DFT results

YRh₂Sn (I4/mmm), In substituting for Sn, 1 in every 8 substituted
functional: r2SCAN meta-GGA
density of states within about 0.4 eV of the Fermi energy: 0.399 states/eV per atom

B2NP (P-4m2)
functional: BEEF-vdW
bulk elastic modulus: 223 GPa

(112̄0)-oriented Sr₂AgO₂Br surface (R3̄m), film thickness 4.0 Å
functional: r2SCAN meta-GGA
computed E_gap: 2.66 eV

CaHf₃N₄ (P6₃/mmc), Na substituting for Ca, 1 in every 6 substituted
functional: PET-MAD-S 1.6 (machine-learned potential)
substitution energy: 1.04 eV

(110)-oriented TiSnS₄ surface (Imma), film thickness 7.5 Å
functional: DFT (PBEsol)
ionisation energy: 6.10 eV

InSb₃S₂Te₄ (P1)
functional: rVV10
remark: doubtful: the gap is so narrow that the bands may be inverted
directionally averaged hole effective mass (harmonic mean): 0.274 m_e

Ca₃Fe₃Si₂SbO₁₄ (P321), neutral Si-on-Fe antisite, supercell of 46 atoms
functional: DFT (PBEsol)
remark: not the ground state
total magnetic moment per cell: 24 μ_B
largest atomic spin magnetic moment: 3.678 μ_B

(100)-oriented In₂GaTe₂Se surface (I4mm), film thickness 6.3 Å
functional: HSE06 hybrid DFT
remark: doubtful: it includes the strain energy of another functional's geometry
E_surf: 0.24 J m⁻²